compound  symmetry  method  net spin moment [μB per atom]
NdIrAuSi3  No. 187  DFT (PBEsol)  0.56